Calculated properties

* partially F-terminated AlN(0001) (three F to every four top Al atoms), surface Al atom (bonded to 3 N, and to Cl of the adsorbate; 1.7 Å below the adsorbate-free surface's top heavy atom; one of 3 alike) beside intact adsorbed SiCl4, coverage 1.00 × 10¹⁴ cm⁻²: r2SCAN+rVV10 (remark: the slab has an unscreened polarization field; at best metastable, as a reacted form is lower; a bond of the surface opens) minimum Al–N bond length 1.86 Å, max. Al-N bond distance 1.90 Å, Al(surface)-Cl(adsorbate) bond distance 2.35 Å
* amorphous Ga-Zn oxide (Ga:Zn = 1:1), Zn atom (bonded to 4 O; 3.15 Å from the defect) at an O vacancy (charge +2; the missing O was bonded to 2 Ga and 1 Zn; nearest metals Zn at 1.6 Å, Ga at 2.2 Å, Ga at 2.6 Å, Zn at 3.2 Å and Ga at 3.3 Å): HSE06 on r2SCAN geometries (remark: such values missed their lab check; a learned potential made the glass; includes a lasting rearrangement of the glass) electric quadrupole interaction constant C_Q(⁶⁷Zn) 41.8 MHz
* HfO2 (Pca21), Al on Hf's site next to interstitial H, charge -1, spin 1/2, about C1 symmetry, nucleus: Hf with 7 O at 2.05 to 2.44 Å, with the most spin: r2SCAN on HSE06 geometries (remark: this charge is never the stable one; the electron may be partly the host's own) Voronoi spin population of the atom 0.274 electrons
* Zn4SeS3 (P-43m), I on S's site, an ordered alloy: r2SCAN with HSE06 band edges + a hydrogenic model with r2SCAN's band mass (remark: the host's gap may be too narrow; this method missed its lab check) charge-state transition level (+/0) referenced to the VBM 3.00 eV, charge-state transition level (+/0) under the CBM 0.03 eV
* α-cristobalite SiO2(101) with 4.9 single silanols per nm², surface O atom (bonded to Si, and to Sb of the adsorbate; 0.4 Å below the adsorbate-free surface's top heavy atom) beside the adsorbed product of the step O-H* + SbBr3 → O-SbBr2* + HBr, coverage 0.61 per nm²: r2SCAN ΔSCF on r2SCAN+rVV10 geometries (remark: its lab check passed, but had no case like this; the product may have lower forms) O 1s XPS shift due to initial-state effects, measured from the substrate's own peak -0.21 eV
* bare (0001) surface of α-Al2O3, ordered monolayer of the phosphonic acid C11H26NO3P (R-PO(OH)2 → RPO3H* + H*, R = 11-aminoundecyl, H* on a surface anion), areal density 2.56 nm⁻², 1-molecule supercell: r2SCAN+rVV10 on rev-vdW-DF2 geometries (remark: this kind of calculation missed its lab check; such changes were mostly too negative; protons moved, so the layer isn't quite the equation's product; includes a rearrangement of the surface) surface-dipole contribution to the work function change on coating (vacuum-level step, no band bending) -0.05 eV
* intermediate of the gas-phase ligand exchange Ta((CH3)3CN)(N(CH3)2)3 + AlH(CH3)2 → TaH((CH3)3CN)(N(CH3)2)2 + Al(N(CH3)2)(CH3)2, spin multiplicity 1, containing both the breaking and the forming bonds: PW6B95-D3(BJ)//ωB97X-D3(BJ) (remark: not checked against measurements) enthalpy change from the free reactants at 298 K -152.9 kJ mol⁻¹
* Ir(111), with a quarter layer of O in fcc hollows (2×2), surface Ir atom (bonded to 9 Ir, and to Br and Ti of the adsorbate; 1.2 Å below the adsorbate-free surface's top heavy atom) beside intact adsorbed TiBr4, coverage 0.98 per nm²: r2SCAN on r2SCAN+rVV10 geometries (remark: at best metastable, as a reacted form is lower; a bond of the surface opens) Bader effective charge of iridium in the ground state -0.03 e, Q_Bader of Ir (final state, incl. core-hole charge) -0.18 e
* isolated slab with 6 metal-atom layers built from bulk P21/c ZrO2 in the (-111) orientation, bare, doped with 2 N for O and 1 O vacancy per 44 Å² cell, dopants in the second cation layer: LDA on r2SCAN+rVV10 geometries (remark: the same calculation in r2SCAN+rVV10 missed its lab check; includes a move of the O vacancy to the surface) segregation energy relative to the middle of the film (negative if favorable) -0.568 eV per N
* amorphous In-Zn oxide (In:Zn = 5:1), O atom (bonded to 4 In; 2.25 Å from the defect) at interstitial H (charge +1; as a hydroxyl; nearest metals Zn at 2.5 Å, In at 2.6 Å, In at 2.7 Å, In at 2.9 Å and In at 3.1 Å): LAK on r2SCAN geometries (remark: such values missed their lab check; a learned potential made the glass) nuclear quadrupole coupling constant C_Q of ¹⁷O -2.26 MHz
* wurtzite GaN, V_Ga–Al_Ga pair, total magnetic moment 2 μB for q = -1 and 1 μB for q = -2: hybrid DFT (HSE06) (remark: the carrier changes its orbital on the way; from an extrapolated curve; such barriers missed their lab check, and real ones can be far lower) classical barrier to hole trapping by the defect in charge state -2, from configuration-coordinate curves 1.22 eV
* the reaction RuF5* + AlH3* → AlH3F* + RuF4* on Al/Ru-terminated RuAl(110): rev-vdW-DF2 (remark: this method puts whole depositions too far uphill) energy change of the surface reaction, each species adsorbed on its own -1.55 eV
* c-Si, Te_Si–Te_Si pair, charge +1, spin 1/2, about C3v symmetry, nucleus: Si with 4 Si at 2.35 to 2.36 Å, 4.49 Å from the atom with the most spin, mean of 3 alike: hybrid DFT (HSE06) (remark: probably depends on the cell's size; the isotropic part lacks core polarization) ²⁹Si HFC Axx (principal value of smallest magnitude) -18.0 MHz, ²⁹Si A-tensor principal component of second-largest magnitude -18.1 MHz, largest-magnitude principal component of A(²⁹Si) -18.8 MHz
* indium gallium oxide (amorphous, 2 In per 1 Ga), In atom (bonded to 6 O; 2.85 Å from the defect) at interstitial H (charge +1; as a hydroxyl; nearest metals In at 2.5 Å, Ga at 2.6 Å, In at 2.6 Å, Ga at 2.8 Å and In at 2.8 Å): DFT (r2SCAN) (remark: not checked against measurements; a learned potential made the glass; without the cell's charged background, about 0.2 eV higher per unit of positive charge; with the core hole its sign may differ) initial-state contribution to the In 1s binding energy shift from the average over In atoms in the defect-free film 0.24 eV, In 1s binding energy shift in the initial-state approximation, relative to the same atom without the defect 0.10 eV
* CHF3 adsorbed on fluorinated bixbyite In2O3(111), with 3.4 bridging F per nm², coverage 0.56 per nm², intact: r2SCAN+rVV10 (remark: not checked against measurements) adsorption energy E_ads (negative = exothermic) -0.59 eV
* atomic Cl adlayer on Rh(100), surface cell area 1.16 nm²: optB88-vdW//rev-vdW-DF2 (remark: lies above a mixture of thinner and denser layers in rev-vdW-DF2) average formation energy per adsorbate at a coverage of 11.2 nm⁻², relative to gas-phase Cl2 -1.51 eV